GaV<sub>4</sub>Te<sub>4</sub>Se<sub>4</sub> (space group F-43m)
functional: r²SCAN
shear modulus: 32.6 GPa
E-modulus: 80.9 GPa
Poisson coefficient: 0.24
density: 5.88 g/cc
bulk modulus: 52.2 GPa
A^U: 0.22

ordered GaTeI<sub>0.5</sub>Br<sub>0.5</sub> (space group Cm)
functional: r2SCAN+rVV10
number of 4s electrons per gallium atom in filled states: 1.1
band center ε_4s − E<sub>VBM</sub> of occupied Ga states: -6.69 eV
number of 4p electrons per gallium atom in filled states: 1.8
number of 5s electrons per tellurium atom in filled states: 1.7
band center ε_5s − E<sub>VBM</sub> of occupied Te states: -10.46 eV
number of 5p electrons per tellurium atom in filled states: 4.1

C11H16O2 (space group P21)
functional: r2SCAN+rVV10 shifted to the HSE06 gap
long-wavelength refractive index: 1.64
ε<sub>∞</sub>: 2.69
refractive index at 589 nm: 1.66
Δn(λ → ∞): 0.037
birefringence at 589 nm: 0.036
Abbe's number: 47

SrPo(BO3)2 (space group R-3)
functional: r2SCAN shifted to the HSE06 gap+SOC
direct absorption edge (α = 1 μm⁻¹): 3.92 eV
calculated absorption edge offset above E<sub>g</sub>: 0.02 eV
direct absorption edge (α = 10 μm⁻¹): 3.95 eV
direct absorption coefficient at 589 nm: 0.00 per μm
ideal PCE at 0.5 μm absorber thickness (direct transitions only): 0.1 %

CeFe₂P₂ (space group I4/mmm)
functional: r²SCAN
Ce 5d partial density of states at the Fermi level per eV per Ce atom: 0.20
Ce 4f partial density of states at the Fermi level per eV per Ce atom: 1.25
Fe 3d partial density of states at the Fermi level per eV per Fe atom: 0.39
P 3p partial density of states at the Fermi level per eV per P atom: 0.13

Nb<sub>7</sub>Fe<sub>6</sub>B<sub>8</sub> (space group P6/m)
functional: r²SCAN
Nb 4d partial density of states at the Fermi level per eV per Nb atom: 0.36
Fe 3d partial density of states at the Fermi level per eV per Fe atom: 0.54
B 2p partial density of states at the Fermi level per eV per B atom: 0.065

NiIrSe4 (space group P2/m)
functional: r2SCAN+rVV10
CIELAB lightness: 79
colour parameter a*: -2
color parameter b*: 13
colour coordinate C* (CIELAB): 13

C<sub>24</sub>H<sub>26</sub>Cl<sub>14</sub>N<sub>4</sub>Si (space group C2/m)
functional: r2SCAN+rVV10
number of 2p electrons per carbon atom in filled states: 2.8
band center ε_2p − E<sub>VBM</sub> of occupied C states: -5.31 eV
number of 3p electrons per chlorine atom in filled states: 5.2
band center ε_3p − E<sub>VBM</sub> of occupied Cl states: -2.61 eV

Hf<sub>2</sub>PdZn<sub>16</sub> (space group R3m)
functional: r²SCAN
absorption cross section per unit volume of a small sphere in water from 400 to 700 nm: 11 μm²/μm³
absorption cross section per unit volume of a small sphere in water from 700 to 1350 nm: 5.2 μm²/μm³

Y<sub>2</sub>Zn<sub>3</sub>Al (space group Imm2)
functional: r²SCAN
spectral width of the hyperbolic regime: 0.00 eV
interband ε<sub>2</sub> averaged over 800–2500 nm: 30

K<sub>3</sub>MoO(SH)S<sub>3</sub> (space group Pmn2<sub>1</sub>)
functional: r2SCAN+rVV10
V<sub>zz</sub> at the Mo nucleus: -1.96 ×10²¹ V/m²
electric field gradient asymmetry η at the molybdenum nucleus: 0.78
magnitude of the Mo quadrupole coupling constant: 1.04 MHz
highest nuclear quadrupole resonance frequency of molybdenum: 0.285 MHz
V<sub>zz</sub> at the O nucleus: -0.59 ×10²¹ V/m²
electric field gradient asymmetry η at the oxygen nucleus: 0.69

CsCl-type CaCd
functional: r²SCAN
reflectivity for light of wavelength 450 nm: 56 %
reflectivity for light of wavelength 550 nm: 52 %
reflectivity for light of wavelength 633 nm: 33 %
reflectivity for light of wavelength 650 nm: 35 %

MgNiRuSn (space group F-43m)
functional: HSE06
calculated E<sub>gap</sub>: 0.00 eV

Ni3Pt4Si (space group I4/mmm)
functional: r²SCAN
local magnetic moment on Pt: 0.20 μB

K<sub>2</sub>LiAlCl<sub>6</sub> (space group Fm-3m)
functional: r²SCAN
highest nuclear quadrupole resonance frequency of chlorine: 11.2 MHz

Sr<sub>2</sub>Ir<sub>2</sub>Zn<sub>3</sub> (space group C2/m)
functional: r²SCAN
average Bader volume per Sr atom: 20.0 Å³
average Bader volume per Ir atom: 27.3 Å³
average Bader volume per Zn atom: 17.9 Å³

Zr<sub>2</sub>Ni<sub>3</sub>Si (space group R-3m)
functional: r²SCAN
plasma frequency ω<sub>p</sub>: 3.13 eV
Fermi velocity v<sub>F</sub> (rms): 2.49 ×10⁵ m/s
product of resistivity and mean free path: 13.9 ×10⁻¹⁶ Ω m²
minimum plasma frequency: 2.72 eV
maximum plasma frequency: 3.32 eV
ρλ along the most favorable axis: 12.4 ×10⁻¹⁶ Ω m²

CeAg₂HgCl₈ (space group P2/m)
functional: r2SCAN+rVV10
conduction-band density-of-states effective mass: 35 m0
CB effective density of states at room temperature: 5.3e+21 cm^-3
energy difference between the first and second conduction bands: 0.12 eV
hole effective mass m<sub>p</sub>*: 2.8 m0
m*<sub>DOS</sub>,h: 5.6 m0
effective DOS N<sub>v</sub> (T = 300 K): 3.3e+20 cm^-3

ScFe3C (space group Pm-3m)
functional: r²SCAN
elastic constant C<sub>11</sub>: 243 GPa
elastic constant C<sub>12</sub>: 44.2 GPa
elastic constant C<sub>44</sub>: 49.1 GPa

K<sub>2</sub>CeSbSe<sub>4</sub> (space group P2/m)
functional: r2SCAN+rVV10
Sb–Se nearest-neighbor distance: 2.90 Å
Ce–Se nearest-neighbor distance: 2.97 Å
K–Se nearest-neighbor distance: 3.27 Å

Hf<sub>2</sub>Ru<sub>3</sub>Sn (space group P4/mmm)
functional: r²SCAN
reflectivity for light of wavelength 450 nm: 50 %
reflectivity for light of wavelength 550 nm: 46 %
reflectivity for light of wavelength 633 nm: 48 %
reflectivity for light of wavelength 650 nm: 49 %

CoP<sub>4</sub>O<sub>12</sub> (space group C2/c)
functional: r2SCAN+U
net spin moment: 0.00 Bohr magnetons per atom

RbCe(CO<sub>3</sub>)<sub>2</sub> (space group C2/c)
functional: r2SCAN+U shifted to the HSE06 gap
n at 589 nm along the indicatrix axis 24° from the crystallographic c axis: 1.56
refractive index for 589 nm light polarised parallel to the b-axis: 1.65
refractive index at 589 nm for light polarized at 45° to a: 1.66

Tl3USe3 (space group P21/m)
functional: r2SCAN+rVV10
Tl 6s partial density of states at the Fermi level per eV per Tl atom: 0.015
Tl 6p partial density of states at the Fermi level per eV per Tl atom: 0.23
U 6d partial density of states at the Fermi level per eV per U atom: 0.090
U 5f partial density of states at the Fermi level per eV per U atom: 0.60
Se 4p partial density of states at the Fermi level per eV per Se atom: 0.042

C<sub>14</sub>H<sub>15</sub>BrINO<sub>2</sub> (space group P-1)
functional: r2SCAN+rVV10
average Bader volume per C atom: 9.1 Å³
average Bader volume per H atom: 6.1 Å³
average Bader volume per O atom: 15.5 Å³
average Bader volume per N atom: 13.5 Å³
average Bader volume per I atom: 38.9 Å³
average Bader volume per Br atom: 37.1 Å³

La2IrGe3 (space group Fmmm)
functional: r²SCAN
ΔE<sub>f</sub>: -0.94 eV atom⁻¹

LaCuPCl (space group R-3m)
functional: r2SCAN+rVV10
V<sub>zz</sub> at the La nucleus: 2.52 ×10²¹ V/m²
electric field gradient asymmetry η at the lanthanum nucleus: 0.00
magnitude of the La quadrupole coupling constant: 12.5 MHz
highest nuclear quadrupole resonance frequency of lanthanum: 2.69 MHz
V<sub>zz</sub> at the Cu nucleus: 1.21 ×10²¹ V/m²
electric field gradient asymmetry η at the copper nucleus: 0.00

KLiBiF6 (space group P-31c)
functional: r²SCAN
V<sub>zz</sub> at the K nucleus: -1.00 ×10²¹ V/m²
electric field gradient asymmetry η at the potassium nucleus: 0.00
magnitude of the K quadrupole coupling constant: 1.46 MHz
highest nuclear quadrupole resonance frequency of potassium: 0.730 MHz
V<sub>zz</sub> at the Li nucleus: -0.042 ×10²¹ V/m²
electric field gradient asymmetry η at the lithium nucleus: 0.00

Sc<sub>2</sub>VRu<sub>5</sub>Si<sub>2</sub> (space group P4/mbm)
functional: r²SCAN
interband part of Im ε(ω) at a photon energy of 0.5 eV: 16
interband part of Im ε(ω) at a photon energy of 0.75 eV: 9.3
interband part of Im ε(ω) at a photon energy of 1 eV: 14
interband part of Im ε(ω) at a photon energy of 1.25 eV: 23
interband part of Im ε(ω) at a photon energy of 1.5 eV: 31
interband part of Im ε(ω) at a photon energy of 2 eV: 29

NaTlCaF<sub>6</sub> (space group P4<sub>2</sub>nm)
functional: r²SCAN
conduction-band density-of-states effective mass: 0.86 m0
CB effective density of states at room temperature: 2e+19 cm^-3
energy difference between the first and second conduction bands: 0.48 eV
hole effective mass m<sub>p</sub>*: 5.7 m0
m*<sub>DOS</sub>,h: 17 m0
effective DOS N<sub>v</sub> (T = 300 K): 1.8e+21 cm^-3

Mg<sub>30</sub>ZnFeO<sub>32</sub> (space group P4/mmm)
functional: r2SCAN+U
in-plane electron effective mass m*<sub>ab</sub>: 14 m0
electron mass parallel to the c-axis: 12 m0

Sr<sub>2</sub>Ag<sub>2</sub>NiO<sub>2</sub>Se<sub>2</sub> (space group I4/mmm)
functional: r2SCAN shifted to the HSE06 gap
RI at 589 nm (polarization ⊥ c): 2.57
refractive index along the c axis at 589 nm: 3.34